Calculated properties

Within r2SCAN+SOC, Ag on a lattice site in hexagonal close-packed Ru (6.25% Ag doping) is found to have a N(E) within ~0.4 eV of E<sub>F</sub> of 0.905 states/eV per atom.
Within r²SCAN, Sr<sub>3</sub>Pt<sub>7</sub>Zn<sub>2</sub> (space group No. 12) is found to have a cell parameter a of 9.639 Å, a lattice constant b of 5.564 Å and a length of lattice vector c of 9.117 Å.